Simulation summary

According to MACE-MPA-0 (machine-learned potential), Pd3Pt2Sr (Cmmm) has a K_0 of 116 GPa.
At the SevenNet-0 (machine-learned potential) level, TiMoC (I-4m2) shows a K_0 of 198 GPa.
According to DFT-PBE, ordered Ta0.5Nb0.5C (P-6m2) has a K_0 of 310 GPa.
At the DFT-PBE level, AuCu5Sn2 (Amm2) shows a K_0 of 102 GPa.
According to MACE-MPA-0+D3(BJ) (machine-learned potential), InGaSSe (P63mc) has a K_0 of 37 GPa.
At the DFT-PBE level, ordered In0.5Ga1.5O3 (R3) shows a K_0 of 179 GPa.
According to MACE-MPA-0+D3(BJ) (machine-learned potential), Bi3SeTe2 (P3m1) has a K_0 of 42 GPa.
According to PET-OMat-S (machine-learned potential), CuInNi2 (P-6m2) has a K_0 of 116 GPa.